Calculated properties

B2 ScRu [Pm-3m], +1% biaxial strain in the (111) plane
functional: PET-OMAD-S (machine-learned potential)
remark: without LO-TO splitting
highest Γ-point phonon frequency: 218 cm⁻¹

tungsten trisulphide [Pm-3m], +1.5% biaxial strain in the (001) plane
functional: PBEsol
remark: without LO-TO splitting
highest Γ-point phonon frequency: 384 cm⁻¹